We ran r2SCAN on r2SCAN+rVV10 geometries on the adsorbed product of the step O-H* + WCl5 → O-WCl4* + HCl on hydroxyl-terminated α-Al₂O₃(0001) at a bridging OH coverage of 15.3 nm⁻² (surface coverage 0.73 nm⁻²) (remark: the product may have lower forms) and found that its vacuum level with the adsorbate relative to that of the adsorbate-free surface is 1.33 eV. When intact adsorbed CoCp(CO)2 on clean Ge(100)-p(2×2) with buckled dimers (surface coverage 0.78 nm⁻²) is calculated with r2SCAN on r2SCAN+rVV10 geometries, the vacuum level with the adsorbate relative to that of the adsorbate-free surface is -1.07 eV. We ran r2SCAN on r2SCAN+rVV10 geometries on intact adsorbed ZnEt2 on fluorinated (001)-oriented m-HfO₂ slab with 7.6 bridge-bonded F atoms per nm² (surface coverage 0.95 nm⁻²) (remark: one of several forms of this termination; the surface is metastable, as it has a lower form) and found that its vacuum level with the adsorbate relative to that of the adsorbate-free surface is -0.39 eV. When adsorbed atomic F on α-cristobalite SiO₂(101) surface with 4.9 single silanol groups per nm² (surface coverage 0.61 nm⁻²) is calculated with r2SCAN on r2SCAN+rVV10 geometries (remark: at best metastable, as a reacted form is lower; a bond of the surface opens), the vacuum level with the adsorbate relative to that of the adsorbate-free surface is -0.07 eV. We ran r2SCAN on r2SCAN+rVV10 geometries on intact adsorbed SiMe3(OEt) on Si(100)-(2×1) with every dimer capped by one OH and one H, the OH groups aligned on one side of the row (surface coverage 0.85 nm⁻²) (remark: the surface is metastable, as it has a lower form) and found that its vacuum level with the adsorbate relative to that of the adsorbate-free surface is -0.72 eV. When the adsorbed product of the step O-H* + Hf(NEtMe)4 → O-Hf(NEtMe)3* + HNEtMe on hydroxylated hexagonal La2O3(0001), with 10.0 OH per nm² (coverage 0.83 per nm²) is calculated with r2SCAN on r2SCAN+rVV10 geometries (remark: one of several forms of this termination; the surface is metastable, as it has a lower form; the product may have lower forms), the vacuum level with the adsorbate relative to that of the adsorbate-free surface is 0.55 eV. When the adsorbed product of the step O-Ti(OiPr)3* + H2O → O-Ti(OH)(OiPr)2* + iPrOH (earlier: Ti(OiPr)4 binds at O-H and loses OiPr as iPrOH) on amorphous Ta2O5 with 4.7 OH per nm² (coverage 0.79 per nm²) is calculated with r2SCAN on r2SCAN+rVV10 geometries (remark: one small patch, and a learned potential made the glass; the surface is metastable, as it has a lower form; the product may have lower forms), the vacuum level with the adsorbate relative to that of the adsorbate-free surface is 0.21 eV. We ran r2SCAN on r2SCAN+rVV10 geometries on intact adsorbed SiMe3(OMe) on hydroxyl-covered monoclinic ZrO₂(1̄11) with a bridging OH density of 4.5 × 10¹⁴ cm⁻² (surface coverage 0.75 nm⁻²) (remark: a bond of the surface opens) and found that its vacuum level with the adsorbate relative to that of the adsorbate-free surface is -0.44 eV. When intact adsorbed EtCOOH on hydroxyl-covered anatase TiO₂(001) with a terminal OH density of 4.7 × 10¹⁴ cm⁻² (surface coverage 0.78 nm⁻²) is calculated with r2SCAN on r2SCAN+rVV10 geometries (remark: the real surface's full reconstruction is left out), the vacuum level with the adsorbate relative to that of the adsorbate-free surface is -0.59 eV. When intact adsorbed Cl2 on bare β-Si₃N₄ (0001) surface (surface coverage 0.67 nm⁻²) is calculated with r2SCAN on r2SCAN+rVV10 geometries (remark: the surface is metastable, as it has a lower form; at best metastable, as a reacted form is lower), the vacuum level with the adsorbate relative to that of the adsorbate-free surface is 0.01 eV. When intact adsorbed CF2 on hydroxylated MgO(111), with 13.1 bridging OH per nm² (coverage 1.09 per nm²) is calculated with r2SCAN on r2SCAN+rVV10 geometries (remark: at best metastable, as a reacted form is lower), the vacuum level with the adsorbate relative to that of the adsorbate-free surface is 1.99 eV. When intact adsorbed InMe3 on GaN(101̄0) (clean surface) (surface coverage 1.01 nm⁻²) is calculated with r2SCAN on r2SCAN+rVV10 geometries (remark: at best metastable, as a reacted form is lower), the vacuum level with the adsorbate relative to that of the adsorbate-free surface is -0.03 eV. When the adsorbed product of the step O-GaEt2* + H2O → O-GaEt(OH)* + C2H6 (earlier: GaEt3 binds at O-H and loses Et as C2H6) on hydroxylated β-Ga2O3(010), with 5.8 terminal OH and 5.8 bridging OH per nm² (coverage 0.73 per nm²) is calculated with r2SCAN on r2SCAN+rVV10 geometries (remark: the product may have lower forms), the vacuum level with the adsorbate relative to that of the adsorbate-free surface is -0.30 eV.